Simulation summary

compound, symmetry, theory, width of the photon-energy interval showing hyperbolic behaviour [eV], C*, lightness in CIE L*a*b* colour space, color coordinate a*, color coordinate b*, smallest principal plasma frequency ħω_p [eV]
NiZnSb, F-43m, r2SCAN, 0.00, 17, 71, 3, -17, 6.77
Ba7NiAl6Si7, "P-6m2, no. 187", r2SCAN, 0.02, 2, 67, -1, -2, 1.37
Y4HgTe3, "Pm-3m, no. 221", r2SCAN+rVV10, 0.00, 9, 58, 8, -2, 2.89
ordered Sr0.5Ca0.5Pd, "Fm-3m, no. 225", r2SCAN, 0.00, 14, 83, 1, 14, 3.96
Nb5Sb4, I4/m, r2SCAN, 0.00, 2, 75, 0.00, 2, 2.65
NaIrB, P4/nmm, r2SCAN, 0.00, 8, 55, 8, -3, 2.48
Cu5Zn4Ga, "C2/m, no. 12", r2SCAN, 0.00, 11, 76, 10, -3, 8.86
SrCdIn, Pnma, r2SCAN, 0.00, 7, 81, 1, 7, 3.04
PdSbAs, P213, r2SCAN, 0.00, 1, 82, 1, 0.00, 2.55
ThNiSi, I41md, r2SCAN, 0.00, 3, 77, 0.00, 2, 2.65
CaHgPb, "P6_3mc, no. 186", r2SCAN, 0.00, 4, 85, -4, 0.00, 1.99
KTh2Sb4Te2, "I4/mmm, no. 139", r2SCAN+rVV10, 0.38, 1, 70, 1, 1, 0.10